DFT results

At the PBE+D3(BJ) level, hexagonal TaVSe4 (P-6m2) (spins antiparallel between neighbouring (0001) planes) shows a net moment of 0.00 μB/atom.
According to RPBE, tetragonal Pd3Co3FeMn (P4mm) (+0.8% isotropic strain within the (001) plane) has a net moment of 1.61 μB/atom.
At the AM05 level, cubic MoCo (Pm-3m) (with the lattice vectors of WMo) shows a net moment of 1.12 μB/atom.
According to DFT-PBE, PbNiCl4 (C2/m) (-4.5% biaxial strain in the (100) plane) has a net moment of 0.33 μB/atom.